Sr₃MoO₆ (space group P2₁/c, #14); r2SCAN meta-GGA; cutoff MFP giving half of the total lattice thermal conductivity at 300 K by the BTE with the r2SCAN meta-GGA: 2.7 nm; 4ph scattering rate Γ_4ph normalised by the total rate for heat-carrying modes at 300 K (BTE with r2SCAN force constants): 14.0 %
InTa₇O₁₉ (space group P6̄c2, #188); r2SCAN meta-GGA; cutoff MFP giving half of the total lattice thermal conductivity at 300 K by the BTE with the r2SCAN meta-GGA: 2.3 nm; 4ph scattering rate Γ_4ph normalised by the total rate for heat-carrying modes at 300 K (BTE with r2SCAN force constants): 14.2 %